DFT results

## Lu16V15O60(AsO4) (I-4m2, #119)
DFT (r2SCAN) results
atomic volume: 12.7 A^3/atom